Simulation summary

LuMn2Al4 (I4/mmm) | r²SCAN | total magnetic moment per atom 0.00 Bohr magnetons per atom
TiW3Mn4 (#229) | r²SCAN | total magnetic moment per atom 0.00 Bohr magnetons per atom
κ-aluminium oxide | diffusion Monte Carlo on cohesion (with LDA's fixed nodes, against r2SCAN) | diffusion Monte Carlo correction to the cohesive energy 0.04 eV per atom
InSiPS2 (#18) | r2SCAN+rVV10 | average volume per atom 25.1 A^3/atom
Mg3GeO5 (#51) | r²SCAN | average volume per atom 10.2 A^3/atom
Ba2AgC (P-1) | r²SCAN | D_calc 4.61 g cm⁻³ | E_hull (compound itself excluded from the hull) 34 meV per atom | cohesion energy 3.80 eV per atom | N(EF) 0.73 per eV per atom
TcAg2Zn (#164) | r²SCAN | ΔHf -0.01 eV per atom
Cu2Ga2TaSe5 (#164) | r2SCAN+rVV10 | D_calc 6.70 g cm⁻³ | E_hull (compound itself excluded from the hull) 177 meV per atom | cohesion energy 4.08 eV per atom | N(EF) 0.14 per eV per atom
AlSiSe3 (#162) | r2SCAN+rVV10 | bulk modulus 37 GPa
niobium(IV) fluoride (#12) | r2SCAN+rVV10 | ΔHf -3.27 eV per atom
PbNi2TiO6 (#146) | r2SCAN+U | average volume per atom 11.0 A^3/atom
MgAl2SiN4 (Pmn21) | r2SCAN+rVV10 | bulk modulus 201 GPa
Cu3VO3 (#147) | r2SCAN+U | D_calc 6.07 g cm⁻³ | E_hull (compound itself excluded from the hull) 90 meV per atom | N(EF) 0.09 per eV per atom
GdRuO4 (#29) | HSE06 | calculated smallest direct band-gap energy Eg,dir 2.66 eV | calculated electronic band gap Eg with SOC included 2.60 eV | D_calc 6.78 g cm⁻³ | E_hull (compound itself excluded from the hull) 103 meV per atom
ScCr2As2 (#63) | r2SCAN+rVV10 | ΔHf -0.69 eV per atom
LaMg2MnGaP4 (#11) | r2SCAN+rVV10 | average volume per atom 18.5 A^3/atom
PdTe4 (#1) | r2SCAN+rVV10 | average volume per atom 29.5 A^3/atom
Cu3Cd2Zn (#166) | r2SCAN+rVV10 | total magnetic moment per atom 0.00 Bohr magnetons per atom
LaCoGe (#129) | r²SCAN | ΔHf -0.60 eV per atom
Ti3Mn3SnGe2 (#189) | r²SCAN | largest site-resolved magnetic moment 3.49 Bohr magnetons | volume magnetization μ0M 0.62 T | abs(P(EF)) 3 % | lowest energy among non-FM spin configurations, referenced to FM 145.1 meV per magnetic atom
PuCuHg (P4/mmm) | r²SCAN | total magnetic moment per atom 0.00 Bohr magnetons per atom
GeTaS4 (#12) | r2SCAN+rVV10 | average volume per atom 23.0 A^3/atom
CaCu3O4 (P4/mmm) | r2SCAN+U | largest site-resolved magnetic moment 0.68 Bohr magnetons | volume magnetization μ0M 0.00 T | lowest energy among non-FM spin configurations, referenced to FM -117.4 meV per magnetic atom
LaHfO (P3) | r²SCAN | D_calc 9.57 g cm⁻³ | cohesion energy 6.36 eV per atom | N(EF) 0.529 per eV per atom